## gas-phase proton-transfer reaction Zr(CH3O)2Cl2 + CH3OH → Zr(CH3O)3Cl + HCl
transition-state theory with Eckart tunneling on ωB97M-V//ωB97X-D3(BJ) results
remark: this method missed its lab check on rates
log10 of the high-pressure-limit rate constant (cm³ molecule⁻¹ s⁻¹) at 100 °C: -16.3
log10 of the high-pressure-limit rate constant (cm³ molecule⁻¹ s⁻¹) at 200 °C: -15.9
log10 of the high-pressure-limit rate constant (cm³ molecule⁻¹ s⁻¹) at 300 °C: -15.7
log10 of the high-pressure-limit rate constant (cm³ molecule⁻¹ s⁻¹) at 400 °C: -15.5

## addition RuO4(g) + GeH4(g) → RuO2(GeH3O)(OH)(g)
transition-state theory with Eckart tunneling on r2SCAN-D4//ωB97X-D3(BJ) results
remark: not checked against measurements; may be far slower at low pressure
log10 of the high-pressure-limit rate constant (cm³ molecule⁻¹ s⁻¹) at 100 °C: -15.0
log10 of the high-pressure-limit rate constant (cm³ molecule⁻¹ s⁻¹) at 200 °C: -14.4
log10 of the high-pressure-limit rate constant (cm³ molecule⁻¹ s⁻¹) at 300 °C: -14.0
log10 of the high-pressure-limit rate constant (cm³ molecule⁻¹ s⁻¹) at 400 °C: -13.7

## the gas-phase protolysis SiH2IOCH3 + CH3OH → SiH2(OCH3)2 + HI
transition-state theory with Eckart tunneling on PW6B95-D3(BJ)//ωB97X-D3(BJ) results
remark: the same calculation in ωB97M-V missed its lab check on rates
log10 of the high-pressure-limit rate constant (cm³ molecule⁻¹ s⁻¹) at 100 °C: -20.6
log10 of the high-pressure-limit rate constant (cm³ molecule⁻¹ s⁻¹) at 200 °C: -19.4
log10 of the high-pressure-limit rate constant (cm³ molecule⁻¹ s⁻¹) at 300 °C: -18.6
log10 of the high-pressure-limit rate constant (cm³ molecule⁻¹ s⁻¹) at 400 °C: -18.0

## gas-phase formation of Ta(SiCl3)I4 and SiCl3I from TaI5 and Si2Cl6 by silylation
transition-state theory with Eckart tunneling on r2SCAN-D4//ωB97X-D3(BJ) results
remark: not checked against measurements
log10 of the high-pressure-limit rate constant (cm³ molecule⁻¹ s⁻¹) at 100 °C: -43.9
log10 of the high-pressure-limit rate constant (cm³ molecule⁻¹ s⁻¹) at 200 °C: -38.1
log10 of the high-pressure-limit rate constant (cm³ molecule⁻¹ s⁻¹) at 300 °C: -34.2
log10 of the high-pressure-limit rate constant (cm³ molecule⁻¹ s⁻¹) at 400 °C: -31.5

## gas-phase protolysis Ni(EtCp)2 + HI → Ni(EtCp)I + EtCpH, EtCpH: 1-ethylcyclopentadiene
transition-state theory with Eckart tunneling on ωB97M-V//ωB97X-D3(BJ) results
remark: this method missed its lab check on rates
log10 of the high-pressure-limit rate constant (cm³ molecule⁻¹ s⁻¹) at 100 °C: -21.9
log10 of the high-pressure-limit rate constant (cm³ molecule⁻¹ s⁻¹) at 200 °C: -20.3
log10 of the high-pressure-limit rate constant (cm³ molecule⁻¹ s⁻¹) at 300 °C: -19.2
log10 of the high-pressure-limit rate constant (cm³ molecule⁻¹ s⁻¹) at 400 °C: -18.4

## gas-phase reaction MoO2(acac)2 + SiH(NH2)3 → MoH(O)(OSi(NH2)3)(acac)2, second reactant: a molecular model of a hydride on nitride; surface modeled: silicon nitride; acac: acetylacetonate
transition-state theory with Eckart tunneling on PBE0-D3(BJ)//ωB97X-D3(BJ) results
remark: not checked against measurements
log10 of the high-pressure-limit rate constant (cm³ molecule⁻¹ s⁻¹) at 100 °C: -27.9
log10 of the high-pressure-limit rate constant (cm³ molecule⁻¹ s⁻¹) at 200 °C: -25.6
log10 of the high-pressure-limit rate constant (cm³ molecule⁻¹ s⁻¹) at 300 °C: -24.0
log10 of the high-pressure-limit rate constant (cm³ molecule⁻¹ s⁻¹) at 400 °C: -22.9

## gas-phase protolysis TiCpCl2F + HF → TiCpClF2 + HCl
transition-state theory with Eckart tunneling on ωB97M-V//ωB97X-D3(BJ) results
remark: this method missed its lab check on rates
log10 of the high-pressure-limit rate constant (cm³ molecule⁻¹ s⁻¹) at 100 °C: -17.6
log10 of the high-pressure-limit rate constant (cm³ molecule⁻¹ s⁻¹) at 200 °C: -16.7
log10 of the high-pressure-limit rate constant (cm³ molecule⁻¹ s⁻¹) at 300 °C: -16.1
log10 of the high-pressure-limit rate constant (cm³ molecule⁻¹ s⁻¹) at 400 °C: -15.7

## the gas-phase ligand exchange TaH(CH3)2Cl2 + SiH4 → TaH2(CH3)Cl2 + SiH3CH3
transition-state theory with Eckart tunneling on ωB97M-V//ωB97X-D3(BJ) results
remark: not checked against measurements
log10 of the high-pressure-limit rate constant (cm³ molecule⁻¹ s⁻¹) at 100 °C: -28.2
log10 of the high-pressure-limit rate constant (cm³ molecule⁻¹ s⁻¹) at 200 °C: -25.3
log10 of the high-pressure-limit rate constant (cm³ molecule⁻¹ s⁻¹) at 300 °C: -23.3
log10 of the high-pressure-limit rate constant (cm³ molecule⁻¹ s⁻¹) at 400 °C: -22.0

## gas-phase Al(CH3CH(CH3)O)(CH3)2 + N2H4 → Al(CH3CH(CH3)O)(NH2NH)(CH3) + CH4
transition-state theory with Eckart tunneling on CCSD(T)//ωB97X-D3(BJ) results
remark: the same calculation in ωB97M-V missed its lab check on rates
log10 of the high-pressure-limit rate constant (cm³ molecule⁻¹ s⁻¹) at 100 °C: -18.9
log10 of the high-pressure-limit rate constant (cm³ molecule⁻¹ s⁻¹) at 200 °C: -18.2
log10 of the high-pressure-limit rate constant (cm³ molecule⁻¹ s⁻¹) at 300 °C: -17.7
log10 of the high-pressure-limit rate constant (cm³ molecule⁻¹ s⁻¹) at 400 °C: -17.3

## the gas-phase protolysis HfCl2I2 + HI → HfClI3 + HCl
transition-state theory with Eckart tunneling on ωB97M-V//ωB97X-D3(BJ) results
remark: this method missed its lab check on rates
log10 of the high-pressure-limit rate constant (cm³ molecule⁻¹ s⁻¹) at 100 °C: -20.1
log10 of the high-pressure-limit rate constant (cm³ molecule⁻¹ s⁻¹) at 200 °C: -18.6
log10 of the high-pressure-limit rate constant (cm³ molecule⁻¹ s⁻¹) at 300 °C: -17.7
log10 of the high-pressure-limit rate constant (cm³ molecule⁻¹ s⁻¹) at 400 °C: -17.0

## gas-phase ligand-exchange reaction BBr3 + SiCl4 → BBr2Cl + SiBrCl3
transition-state theory with Eckart tunneling on CCSD(T)//ωB97X-D3(BJ) results
remark: not checked against measurements; its basis overbinds saddles with such heavy atoms, so the barrier is probably too low
log10 of the high-pressure-limit rate constant (cm³ molecule⁻¹ s⁻¹) at 100 °C: -34.6
log10 of the high-pressure-limit rate constant (cm³ molecule⁻¹ s⁻¹) at 200 °C: -30.4
log10 of the high-pressure-limit rate constant (cm³ molecule⁻¹ s⁻¹) at 300 °C: -27.7
log10 of the high-pressure-limit rate constant (cm³ molecule⁻¹ s⁻¹) at 400 °C: -25.7

## gas-phase proton-transfer reaction NbF3I2 + HI → NbF2I3 + HF
transition-state theory with Eckart tunneling on r2SCAN-D4//ωB97X-D3(BJ) results
remark: the same calculation in ωB97M-V missed its lab check on rates
log10 of the high-pressure-limit rate constant (cm³ molecule⁻¹ s⁻¹) at 100 °C: -18.2
log10 of the high-pressure-limit rate constant (cm³ molecule⁻¹ s⁻¹) at 200 °C: -17.3
log10 of the high-pressure-limit rate constant (cm³ molecule⁻¹ s⁻¹) at 300 °C: -16.6
log10 of the high-pressure-limit rate constant (cm³ molecule⁻¹ s⁻¹) at 400 °C: -16.2

## gas-phase ligand-exchange reaction HfI4 + SiH2Cl2 → HfHI3 + SiHCl2I
transition-state theory with Eckart tunneling on r2SCAN-D4//ωB97X-D3(BJ) results
remark: not checked against measurements
log10 of the high-pressure-limit rate constant (cm³ molecule⁻¹ s⁻¹) at 100 °C: -29.8
log10 of the high-pressure-limit rate constant (cm³ molecule⁻¹ s⁻¹) at 200 °C: -26.7
log10 of the high-pressure-limit rate constant (cm³ molecule⁻¹ s⁻¹) at 300 °C: -24.6
log10 of the high-pressure-limit rate constant (cm³ molecule⁻¹ s⁻¹) at 400 °C: -23.1

## the gas-phase protolysis Ta(CH3O)3Cl2 + CH3OH → Ta(CH3O)4Cl + HCl
transition-state theory with Eckart tunneling on ωB97M-V//ωB97X-D3(BJ) results
remark: this method missed its lab check on rates; overstated, as the saddle lies below the reactants
log10 of the high-pressure-limit rate constant (cm³ molecule⁻¹ s⁻¹) at 100 °C: -14.1
log10 of the high-pressure-limit rate constant (cm³ molecule⁻¹ s⁻¹) at 200 °C: -14.2
log10 of the high-pressure-limit rate constant (cm³ molecule⁻¹ s⁻¹) at 300 °C: -14.2
log10 of the high-pressure-limit rate constant (cm³ molecule⁻¹ s⁻¹) at 400 °C: -14.2